First-principles data

## bare diamond(100), with symmetric dimers (2×1), C atom (in C8H23HfN4; bonded to 2 H and N, and to C of the surface) of reacted Hf(NMe2)4 (split into C8H23HfN4 (on C) and H (on C)), at a coverage of 0.99/nm²
r²SCAN ΔSCF on r²SCAN+rVV10 geometries results
remark: not checked against measurements; other products may be lower
core-level C 1s binding-energy shift relative to C bonded to 3 H and N in gaseous Hf(NMe2)4, a mean over 8 such atoms: 0.27 eV
initial state contribution to the C 1s XPS shift relative to C bonded to 3 H and N in Hf(NMe2)4 vapour, mean of 8 such atoms: 2.02 eV
final-state relaxation contribution to the C 1s BE shift with respect to C bonded to 3 H and N in the gas-phase tetrakis(dimethylamido)hafnium molecule, averaged over 8 such atoms: -1.75 eV